WNbTa6C4N4 in Fmm2, uniaxial [010] strain of +2% by hybrid DFT (HSE06) -> average DOS within approximately ±0.4 eV of the Fermi level 0.346 states/eV per atom
SnNiAu in P-62m, (11-20) biaxial strain, ε = +1.6% by DFT-PBEsol (remark: doubtful) -> E(ε) − E(0) 1.216 meV atom⁻¹
ZnCdSr2O2Te2 in P3m1 by DFT (r2SCAN) -> E_f -1.76 eV atom⁻¹
InScLa2O6 in P2_1/c by GW (G₀W₀@r2SCAN) -> calculated VBM–CBM gap 5.45 eV
Nb2Si3C5 in I-4m2, -3.6% biaxial strain in the (001) plane, other dimensions held by DFT (r2SCAN) -> average nearest-neighbor distance 1.903 Å, shortest bond length from C to its first coordination sphere 1.851 Å, longest center-to-vertex distance in the C coordination polyhedron 2.061 Å
Ni5Cd in P-62m by DFT-PBEsol -> V/N 11.8 Å3/atom
CuVTe2 in P2_1/m, magnetic configuration: parallel by DFT (r2SCAN) -> magnetization M 0.50 μ_B/atom
SnZnCu2Se3Te in Cm by SevenNet-l3i5 (machine-learned potential) -> Hill shear modulus 17.99 GPa, VRH-averaged elastic modulus E 48.74 GPa, Poisson's ratio (Voigt–Reuss–Hill average) 0.355, longitudinal sound velocity vl (polycrystalline) 3.787 km s⁻¹, transverse wave speed cT in a polycrystalline solid 1.796 km s⁻¹, Debye temperature from elastic constants 205.3 K